Simulation summary

Task: estimate the PBEsol result for CuAl2-type FeGe2.
Answer: volume 14 Å³/atom

Q: What does r2SCAN give for CaCo3Cu5 [P3m1, trigonal] (remark: the magnetic order is undecided)?
A: The largest atomic moment is 1.95 μB, the magnetisation is 0.53 T, the size of the spin polarisation at Fermi level is 32 % and the lead of parallel spins over the best other order is 0.0 meV per magnetic atom.

Task: estimate the r2SCAN+rVV10 result for MoAu3P2 [P-6m2, hexagonal].
Answer: net magnetic moment 0.0 μB/atom

Q: What does r2SCAN give for Hf3BN5 [R-3c]?
A: The calculated least direct gap is 2.55 eV.